clean (001) face of HfO2 in the monoclinic phase, O atom (bonded to C, and to Hf of the surface) of intact adsorbed CO2, at a coverage of 0.95/nm²; PBEsol ΔSCF on r2SCAN+rVV10 geometries (remark: not checked against measurements; the surface is metastable, as it has a lower form); core-level O 1s binding-energy shift (relative to O bonded to C in gaseous CO2) -3.38 eV
HfO2 (monoclinic, (010) orientation) between TiN(001) electrode layers, O atom (bonded to 1 Mg at 2.05 Å and 3 Hf at 2.11 to 2.19 Å; bonded to the added Mg; 4.3 Å into the monoclinic HfO2(010) from the electrode's outer plane) at Mg on Hf's site (3.2 Å into the monoclinic HfO2(010) from the electrode's outer plane) in a stack; LAK ΔSCF on r2SCAN geometries (remark: atoms' shifts narrowly missed their lab check; one small model of the interface; the stack has a lower, rebuilt form); core-level O 1s binding-energy shift (relative to the same atom without the defect) -0.28 eV